Simulation summary

[GGA-PBE] NiSi(100) slab [Pmmn], 9.0 Å film: surface formation energy = 1.5 J/m²
[SevenNet-l3i5 (machine-learned potential)] MgZn2O3 [Imm2], (010) surface, 4.9 Å film: surface formation energy = 0.9 J/m²
[optB88-vdW] HfTiO4 [Pc], (010) surface, 5.3 Å film (remark: doubtful: it includes the strain energy of another functional's geometry): surface formation energy = 0.8 J/m²
[EAM (force field)] Cu3Ni2(001) slab [C2/m], 10.6 Å film: surface formation energy = 2.8 J/m²
[rSCAN] fcc Ti(001) slab, 12.3 Å film (remark: doubtful: it includes the strain energy of another functional's geometry): surface formation energy = 1.7 J/m² [experimental value: Ti (phase not stated): mean surface energy = 1.69 J/m² (solid-vapor, at the melting point)]
[SevenNet-0 (machine-learned potential)] FePd(11-20) slab [R-3m], 6.8 Å film: surface formation energy = 2.0 J/m²
[WC] Al3P2As [Imm2], (010) surface, 11.8 Å film (remark: doubtful: it includes the strain energy of another functional's geometry): surface formation energy = 1.0 J/m²
[optB88-vdW] TiS(11-20) slab [P-6m2], 11.4 Å film (remark: doubtful: it includes the strain energy of another functional's geometry): surface formation energy = 1.9 J/m²